Simulation summary

At the transition-state theory on rev-vdW-DF2//r²SCAN+rVV10 level, bis(ethylcyclopentadienyl)ruthenium adsorbed on a full inhibitor layer of dichlorodimethylsilane (bound by SiMe2Cl2 + H* → SiC2H6Cl* + HCl; 2.8 per nm²) on a-SiO₂ (4.1 OH/nm²) (surface cell area 1.45 nm²) (remark: not checked against measurements; one patch of a glass that a learned potential made; the slab has a lower form; with estimated vibrations) shows a log10 k_des (k_des in s⁻¹) for desorption of the intact molecule at 150 °C of 12.9.